First-principles data

Q: What does DFT-r2SCAN give for Ca2Cu3Zn4Al (P-4m2)?
A: The calcium 3d density of states at the Fermi energy per eV per calcium atom is 0.61, the copper 3d density of states at the Fermi energy per eV per copper atom is 0.084, the zinc 3d density of states at the Fermi energy per eV per zinc atom is 0.010 and the aluminum 3p density of states at the Fermi energy per eV per aluminum atom is 0.69.

Task: estimate the DFT-r2SCAN result for Ca2Ni3Al9 (No. 63).
Answer: calcium 3d density of states at the Fermi energy per eV per calcium atom 0.28, nickel 3d density of states at the Fermi energy per eV per nickel atom 0.13 and aluminum 3p density of states at the Fermi energy per eV per aluminum atom 0.13

Task: estimate the DFT-r2SCAN result for La2Zn (No. 62).
Answer: lanthanum 5d density of states at the Fermi energy per eV per lanthanum atom 0.74, lanthanum 4f density of states at the Fermi energy per eV per lanthanum atom 0.090 and zinc 3d density of states at the Fermi energy per eV per zinc atom 0.013

Q: What does DFT-r2SCAN give for BaMg2RuGa (P4/mmm)?
A: The barium 5d density of states at the Fermi energy per eV per barium atom is 0.56, the ruthenium 4d density of states at the Fermi energy per eV per ruthenium atom is 0.37, the gallium 4s density of states at the Fermi energy per eV per gallium atom is 0.014 and the gallium 4p density of states at the Fermi energy per eV per gallium atom is 0.66.

Q: What does DFT-r2SCAN give for Ir6Ga3Sn2B2 (No. 189)?
A: The iridium 5d density of states at the Fermi energy per eV per iridium atom is 0.30, the gallium 4s density of states at the Fermi energy per eV per gallium atom is 0.029, the gallium 4p density of states at the Fermi energy per eV per gallium atom is 0.14, the tin 5s density of states at the Fermi energy per eV per tin atom is 0.029, the tin 5p density of states at the Fermi energy per eV per tin atom is 0.18 and the boron 2p density of states at the Fermi energy per eV per boron atom is 0.11.

Task: estimate the DFT-r2SCAN result for Mg4NiAg2 (R-3m).
Answer: nickel 3d density of states at the Fermi energy per eV per nickel atom 0.42 and silver 4d density of states at the Fermi energy per eV per silver atom 0.022

Q: What does DFT-r2SCAN give for KIrV2O8 (No. 12)?
A: The iridium 5d density of states at the Fermi energy per eV per iridium atom is 0.90, the vanadium 3d density of states at the Fermi energy per eV per vanadium atom is 0.10 and the oxygen 2p density of states at the Fermi energy per eV per oxygen atom is 0.088.

Task: estimate the DFT-r2SCAN result for Zr6RhAu5 (C2/m).
Answer: zirconium 4d density of states at the Fermi energy per eV per zirconium atom 0.82, rhodium 4d density of states at the Fermi energy per eV per rhodium atom 0.31 and gold 5d density of states at the Fermi energy per eV per gold atom 0.10

Q: What does r²SCAN+rVV10 give for Sn6PTe3S2 (C2/m)?
A: The tin 5s density of states at the Fermi energy per eV per tin atom is 0.14, the tin 5p density of states at the Fermi energy per eV per tin atom is 0.13, the phosphorus 3p density of states at the Fermi energy per eV per phosphorus atom is 0.46, the tellurium 5s density of states at the Fermi energy per eV per tellurium atom is 0.016, the tellurium 5p density of states at the Fermi energy per eV per tellurium atom is 0.26 and the sulfur 3p density of states at the Fermi energy per eV per sulfur atom is 0.21.

Q: What does DFT-r2SCAN give for ScAl3Ge3 (No. 148)?
A: The scandium 3d density of states at the Fermi energy per eV per scandium atom is 0.36, the aluminum 3p density of states at the Fermi energy per eV per aluminum atom is 0.059, the germanium 4s density of states at the Fermi energy per eV per germanium atom is 0.015 and the germanium 4p density of states at the Fermi energy per eV per germanium atom is 0.093.

Task: estimate the DFT-r2SCAN result for La3Sc2Zn3 (No. 71).
Answer: lanthanum 5d density of states at the Fermi energy per eV per lanthanum atom 1.35, lanthanum 4f density of states at the Fermi energy per eV per lanthanum atom 0.12, scandium 3d density of states at the Fermi energy per eV per scandium atom 0.98 and zinc 3d density of states at the Fermi energy per eV per zinc atom 0.019

Q: What does DFT-r2SCAN give for iridium(VI) oxide (No. 167)?
A: The iridium 5d density of states at the Fermi energy per eV per iridium atom is 0.79 and the oxygen 2p density of states at the Fermi energy per eV per oxygen atom is 0.31.

Q: What does DFT-r2SCAN give for La2Pt2Cu (No. 71)?
A: The lanthanum 5d density of states at the Fermi energy per eV per lanthanum atom is 1.02, the lanthanum 4f density of states at the Fermi energy per eV per lanthanum atom is 0.095, the platinum 5d density of states at the Fermi energy per eV per platinum atom is 0.19 and the copper 3d density of states at the Fermi energy per eV per copper atom is 0.13.

Q: What does DFT-r2SCAN give for La2Cu3GaSn4 (No. 115)?
A: The tin 5p density of states at the Fermi energy per eV per tin atom is 0.23.

Q: What does DFT-r2SCAN give for Sc4RhPd2Ag (No. 166)?
A: The scandium 3d density of states at the Fermi energy per eV per scandium atom is 0.58, the rhodium 4d density of states at the Fermi energy per eV per rhodium atom is 0.25, the palladium 4d density of states at the Fermi energy per eV per palladium atom is 0.19 and the silver 4d density of states at the Fermi energy per eV per silver atom is 0.054.

Q: What does DFT-r2SCAN give for NpPtGa5 (No. 123)?
A: The neptunium 6d density of states at the Fermi energy per eV per neptunium atom is 0.28, the neptunium 5f density of states at the Fermi energy per eV per neptunium atom is 1.08, the platinum 5d density of states at the Fermi energy per eV per platinum atom is 0.12, the gallium 4s density of states at the Fermi energy per eV per gallium atom is 0.043 and the gallium 4p density of states at the Fermi energy per eV per gallium atom is 0.17.

Q: What does DFT-r2SCAN give for Nb6ZnIn (No. 65)?
A: The niobium 4d density of states at the Fermi energy per eV per niobium atom is 0.68, the zinc 3d density of states at the Fermi energy per eV per zinc atom is 0.018, the indium 5s density of states at the Fermi energy per eV per indium atom is 0.033 and the indium 5p density of states at the Fermi energy per eV per indium atom is 0.28.

Task: estimate the r²SCAN+U result for CoRhAsO6 (No. 163).
Answer: cobalt 3d density of states at the Fermi energy per eV per cobalt atom 0.030, rhodium 4d density of states at the Fermi energy per eV per rhodium atom 0.16, arsenic 4s density of states at the Fermi energy per eV per arsenic atom 0.004, arsenic 4p density of states at the Fermi energy per eV per arsenic atom 0.002 and oxygen 2p density of states at the Fermi energy per eV per oxygen atom 0.033

Q: What does DFT-r2SCAN give for Ta3Nb13 (Amm2)?
A: The tantalum 5d density of states at the Fermi energy per eV per tantalum atom is 1.17 and the niobium 4d density of states at the Fermi energy per eV per niobium atom is 1.15.

Q: What does DFT-r2SCAN give for W2Mo (Fmmm)?
A: The tungsten 5d density of states at the Fermi energy per eV per tungsten atom is 0.33 and the molybdenum 4d density of states at the Fermi energy per eV per molybdenum atom is 0.42.

Task: estimate the DFT-r2SCAN result for Cr4InGeN2 (P-6m2).
Answer: chromium 3d density of states at the Fermi energy per eV per chromium atom 0.59, indium 5s density of states at the Fermi energy per eV per indium atom 0.023, indium 5p density of states at the Fermi energy per eV per indium atom 0.17, germanium 4s density of states at the Fermi energy per eV per germanium atom 0.014, germanium 4p density of states at the Fermi energy per eV per germanium atom 0.28 and nitrogen 2p density of states at the Fermi energy per eV per nitrogen atom 0.081

Task: estimate the DFT-r2SCAN result for Sc4Mg3In2 (No. 164).
Answer: scandium 3d density of states at the Fermi energy per eV per scandium atom 0.76, indium 5s density of states at the Fermi energy per eV per indium atom 0.007 and indium 5p density of states at the Fermi energy per eV per indium atom 0.23

Task: estimate the DFT-r2SCAN result for CrMnFeGa (No. 216).
Answer: chromium 3d density of states at the Fermi energy per eV per chromium atom 0.47, manganese 3d density of states at the Fermi energy per eV per manganese atom 0.26, iron 3d density of states at the Fermi energy per eV per iron atom 1.39, gallium 4s density of states at the Fermi energy per eV per gallium atom 0.025 and gallium 4p density of states at the Fermi energy per eV per gallium atom 0.15

Q: What does DFT-r2SCAN give for Ca3Ag4Zn2 (C2/m)?
A: The calcium 3d density of states at the Fermi energy per eV per calcium atom is 0.46, the silver 4d density of states at the Fermi energy per eV per silver atom is 0.029 and the zinc 3d density of states at the Fermi energy per eV per zinc atom is 0.005.

Task: estimate the DFT-r2SCAN result for CaZn2Ga3 (No. 71).
Answer: calcium 3d density of states at the Fermi energy per eV per calcium atom 0.34, zinc 3d density of states at the Fermi energy per eV per zinc atom 0.014, gallium 4s density of states at the Fermi energy per eV per gallium atom 0.095 and gallium 4p density of states at the Fermi energy per eV per gallium atom 0.35

Q: What does DFT-r2SCAN give for Ti3Rh4Si (No. 51)?
A: The titanium 3d density of states at the Fermi energy per eV per titanium atom is 1.08, the rhodium 4d density of states at the Fermi energy per eV per rhodium atom is 0.41 and the silicon 3p density of states at the Fermi energy per eV per silicon atom is 0.20.

Task: estimate the DFT-r2SCAN result for Tb4Co3Ga16 (No. 123).
Answer: terbium 5d density of states at the Fermi energy per eV per terbium atom 0.18, cobalt 3d density of states at the Fermi energy per eV per cobalt atom 0.31, gallium 4s density of states at the Fermi energy per eV per gallium atom 0.019 and gallium 4p density of states at the Fermi energy per eV per gallium atom 0.11

Task: estimate the DFT-r2SCAN result for BaCu2InS4 (No. 121).
Answer: barium 5d density of states at the Fermi energy per eV per barium atom 0.082, copper 3d density of states at the Fermi energy per eV per copper atom 0.55, indium 5s density of states at the Fermi energy per eV per indium atom 0.006, indium 5p density of states at the Fermi energy per eV per indium atom 0.047 and sulfur 3p density of states at the Fermi energy per eV per sulfur atom 0.35

Q: What does DFT-r2SCAN give for Mg7Ag5In (No. 44)?
A: The silver 4d density of states at the Fermi energy per eV per silver atom is 0.022, the indium 5s density of states at the Fermi energy per eV per indium atom is 0.080 and the indium 5p density of states at the Fermi energy per eV per indium atom is 0.43.

Q: What does DFT-r2SCAN give for Fe4RhPd5 (C2/m)?
A: The iron 3d density of states at the Fermi energy per eV per iron atom is 1.15, the rhodium 4d density of states at the Fermi energy per eV per rhodium atom is 0.47 and the palladium 4d density of states at the Fermi energy per eV per palladium atom is 0.31.

Task: estimate the DFT-r2SCAN result for Mg7Bi (Fm-3m).
Answer: bismuth 6s density of states at the Fermi energy per eV per bismuth atom 0.010 and bismuth 6p density of states at the Fermi energy per eV per bismuth atom 0.46

Task: estimate the DFT-r2SCAN result for TiNb2Zn (No. 99).
Answer: titanium 3d density of states at the Fermi energy per eV per titanium atom 0.98, niobium 4d density of states at the Fermi energy per eV per niobium atom 0.82 and zinc 3d density of states at the Fermi energy per eV per zinc atom 0.016